Q: What does ωB97X-D3(BJ) give for gaseous Pt(MeCp)Me⁺ (doublet, cation of: methyl(methylcyclopentadienyl)platinum)?
A: The shortest Pt–C bond length (central atom to ligand) is 2.009 Å, the max. central atom-ligand distance d(Pt-C) is 2.408 Å and the C-Pt-MeCp angle is 140 degrees.

Task: estimate the ωB97X-D3(BJ) result for gaseous Pt(MeCp)Me3⁻ (doublet, rearranged, anion of: trimethyl(methylcyclopentadienyl)platinum).
Answer: shortest Pt–C distance 2.064 Å

Q: What does ωB97X-D3(BJ) give for gaseous Pt(C2H4)(CO)2 (name: dicarbonyl(ethylene)platinum)?
A: The shortest Pt–C bond length (central atom to ligand) is 1.938 Å, the max. central atom-ligand distance d(Pt-C) is 2.127 Å, the C–Pt–C valence angle is 109 deg, the smallest C-Pt-C2H4 angle is 125 degrees and the largest C-Pt-C2H4 angle is 126 degrees.

Task: estimate the ωB97X-D3(BJ) result for gaseous PtMe(cod)⁻ (singlet, rearranged, anion of: (1,5-cyclooctadiene)(methyl)platinum).
Answer: shortest Pt–C distance 2.068 Å

Q: What does ωB97X-D3(BJ) give for gaseous PtMe2(cod)⁺ (doublet, cation of: (1,5-cyclooctadiene)dimethylplatinum)?
A: The shortest Pt–C bond length (central atom to ligand) is 2.040 Å, the max. central atom-ligand distance d(Pt-C) is 2.296 Å, the C–Pt–C valence angle is 97 deg and the C-Pt-cod angle is 131 degrees.

Q: What does PBE0-D3(BJ) give for gaseous PtCpMe3?
A: The minimum Pt-C distance from the central atom to a ligand is 2.048 Å, the longest platinum-carbon distance from centre to ligand is 2.320 Å, the q_IAO of the central Pt is 1.02 e and the q(Pt) of the central atom from Bader analysis is 0.53 e.